DFT results

Formula	Space group	Case	Functional	Remark	Total spin moment ms of the cell [μB]	max. atomic spin moment ms [μB]
stannite copper cadmium tin selenide	I-42m	Cu-site Ru (Ru(Cu)), 1-in-8 replacement	DFT-PBEsol	doubtful	0.168	0.079